r2SCAN predicts that Ba$_3$Sn$_2$O$_7$ (Cmmm) has a m$_h$* (harmonic average over directions) of 1.292 mₑ. r2SCAN predicts that Ti$_2$PdNiGa$_4$ (Amm2) has a formation energy of -0.50 eV/atom. rev-vdW-DF2 predicts that VTiPtSe$_6$ (P3m1) (with the lattice vectors of VSnPtSe$_6$) has a net magnetization of 0.13 μB/atom. rVV10 gives C$_{10}$H$_6$Cl$_2$N$_2$O$_4$ (P-1) (+2% biaxial strain in (001), no Poisson relaxation) an energy relative to the unstrained structure of 0.837 meV per atom and a ⟨σ$_∥$⟩ (tension positive) of 0.511 GPa. r²SCAN+D3(BJ) predicts that Sc$_2$BiSbSe$_6$ (Cm) has a unit-cell edge length a of 19.22 Å, a cell length b of 3.956 Å, a c of 6.854 Å, a mass per unit volume of 5.742 g/cc, a mean distance to the closest neighbouring atom of 2.710 Å and a cell angle beta (conventional cell) of 96.86 °. PBEsol predicts that RuPt (P4/mmm) (applied [001]–[100] shear of +3.38%) has an electronic density of states near the Fermi level (within about 0.2 eV) of 1.343 states/eV per atom, an average Fermi velocity of 4.806 10⁵ m/s, an energy relative to the unstrained structure of 11.77 meV per atom and a tangential stress of 7.718 GPa. GW (G₀W₀@HSE06) gives C$_{12}$H$_{24}$N$_2$Se$_2$ (P-1) a theoretical bandgap energy of 4.29 eV. r2SCAN gives Zr$_2$Al$_3$ (Cmcm) a Debye temperature derived from elastic moduli of 504.9 K. PBEsol gives In$_2$O$_3$ (C2/m) (under biaxial strain of -1.5% in the (001) plane) an energy relative to the unstrained structure of 5.161 meV per atom and a ⟨σ$_∥$⟩ (tension positive) of -4.332 GPa. PBEsol predicts that ordered Zn$_4$Al$_{0.5}$Ga$_{0.5}$ (C2/m) (under biaxial strain of -1% in the (001) plane) has a volume of 14.5 Å³/atom. HSE06 predicts that Al2B3As3Sb2 (Imm2) (+3% uniaxial strain along [010], other dimensions held) has a theoretical bandgap energy of 0.00 eV. r2SCAN predicts that Mn$_3$HgS$_2$Se$_2$ (R3m) has a mass per unit volume of 4.878 g/cc, a mean distance to the closest neighbouring atom of 2.499 Å, a unit-cell edge length a of 4.138 Å, a c of 40.45 Å and an average distance from the Mn site to its 4 nearest neighbors of 2.523 Å. PBEsol predicts that Cr$_3$MnO$_8$ (Cm) has a maximum local spin moment of 2.608 Bohr magnetons. BEEF-vdW predicts that LaPtSbO$_6$ (P-31c) has an energy relative to the P312 ordering of -0.180 meV per atom. PET-OMat-S (machine-learned potential) gives orthorhombic tridymite (SiO$_2$) (C222$_1$) ([100] axis strained uniaxially by +2%) an energy relative to the unstrained structure of 1.273 meV per atom and a σ$_{uniaxial}$ (tensile > 0) of 1.243 GPa. HISS gives CrPt$_4$Ni$_3$ (I4/mmm) ([001] axis strained uniaxially by -2.4%) an electronic density of states near the Fermi level (within about 0.2 eV) of 0.274 states/eV per atom, a spin polarization near the Fermi level of -43.42 % and a maximum local spin moment of 3.107 Bohr magnetons. r²SCAN+rVV10 predicts that Ba$_2$MnMoO$_6$ (P4/mmm) has a theoretical bandgap energy of 0.00 eV. MACE-MPA-0 (machine-learned potential) predicts that Hf$_4$N$_2$AsS (P-6m2) (remark: without LO-TO splitting) has a maximum zone-center phonon frequency (no LO-TO splitting) of 353 cm-1. HSE06 gives CaHfSiO$_5$ (C2/c) a volume of 12.7 Å³/atom. r2SCAN gives ordered Cd$_{0.6}$Zn$_{0.4}$S$_{0.2}$Te$_{0.8}$ (Cm) (at a pressure of 2 GPa) a volume of 29.1 Å³/atom. TM predicts that C$_6$H$_{18}$B$_3$Cl$_6$N$_3$Pb$_3$ (R3c) (remark: doubtful) has a m$_h$* (harmonic average over directions) of 1.886 mₑ. PBEsol predicts that Ti3C2O (C2/m) has an electronic density of states near the Fermi level (within about 0.4 eV) of 0.339 states/eV per atom, a Hill shear modulus of 174.5 GPa, an aggregate Young's modulus Y (VRH) of 425.7 GPa, a ν (Hill average) of 0.220, a longitudinal wave velocity of the polycrystalline aggregate of 9.678 km s⁻¹ and a transverse elastic wave velocity in the polycrystal of 5.799 km s⁻¹. optB88-vdW gives O1-NiO$_2$ (P-3m1) (+1.6% [1-100] uniaxial strain, lateral dimensions fixed) (remark: doubtful: it relaxed to a cell whose proportions differ from the given one's by over 8%) a CBM effective mass of 0.78 mₑ. HSE06 gives In2AlPAs2 (Pm) (remark: doubtful: it includes the strain energy of another functional's geometry) a formation energy of -0.43 eV/atom.